First-principles data

Calculations on C on O's site with added H near the interface of amorphous HfO2 on amorphous In3GaZn2O8 (0.5 Å into the amorphous In3GaZn2O8 from interface 1) with HSE06 (remark: one site in one model; shallow levels aren't counted; the passivant doesn't stay bonded at the defect; the defect moves or rebonds away from this site) yield a charge state stable throughout the band gap of amorphous In3GaZn2O8 of 7 e.